Simulation summary

## Sr5As4 (Cmce), valence-band holes
r2SCAN+SOC results
remark: The undoped crystal's own electrons and holes change the coefficient by 10 μV/K or more up to 10¹⁸ per cm³ at 600 K and up to 10¹⁹ at 900 K, and the second set's often at heavier doping and lower temperature too. Those values hang on the gap, and on giving electrons and holes the same relaxation time. r2SCAN usually makes a gap too narrow. HSE06 gives these bands a gap of 1.03 eV
peak thermoelectric power factor per relaxation time at 300 K: 7.0 ×10¹⁰ W/(m K² s)
peak thermoelectric power factor per relaxation time at 600 K: 12 ×10¹⁰ W/(m K² s)
peak thermoelectric power factor per relaxation time at 900 K: 15 ×10¹⁰ W/(m K² s)

## spinel WNa2O4
DFT (r2SCAN) results
E_above_hull: 0.0 meV/atom
cohesive energy: 5.41 eV/atom
crystal density: 5.20 g/cc
formation energy E_f calculated with spin–orbit coupling (SOC): -2.332 eV/atom
experimental value: formation enthalpy -1547 kJ/mol (cubic, 298 K)